crystal  space group  system  theory  remark  result
orthorhombic HfIrSn  Pnma  -  LDA  -  density of states within about 0.4 eV of the Fermi energy 0.475 states/eV per atom
tetragonal Tl4InBr5  I4/m  (100) face, slab thickness = 20.7 Å  vdW-DF3-opt1  doubtful: it includes the strain energy of another functional's geometry  γ_surf 0.19 J/m²